{"compound": "aluminum (110) (clean starting surface, added chlorine coverage 4.4 nm⁻²)", "system": "recoil ejection of AlCl from the surface, kick along the outward normal to the group fragment of 1 Al and 1 Cl as a whole with ligands that it shared with its neighbours, which has 7 Al-Al, 1 Al-Cl and 1 Cl-Al bonds to the surface and whose Al lies 2.12 Å below the highest atom, 0.90 nm² cell at 0 K, one trajectory after a recoil of 3.208 eV", "method": "r2SCAN molecular dynamics", "kinetic energy of the fragment of 1 Al and 1 Cl along the normal (at 17.05 fs) [eV]": 2.48, "kinetic energy of the fragment of 1 Al and 1 Cl along the normal (at 40.2 fs) [eV]": 1.42, "kinetic energy of the fragment of 1 Al and 1 Cl along the normal (at 64.8 fs) [eV]": 1.29, "kinetic energy of the fragment of 1 Al and 1 Cl along the normal (at 89.43 fs) [eV]": 1.17, "kinetic energy of the fragment of 1 Al and 1 Cl along the normal (at 116.7 fs) [eV]": 0.94, "kinetic energy of the fragment of 1 Al and 1 Cl along the normal (at 147.87 fs) [eV]": 0.64}